At the HSE06 level, the (101) surface of AgGaTeSe (I212121) (ending in Te over Ga, from the bulk band edges) shows an ionization potential of 5.73 eV.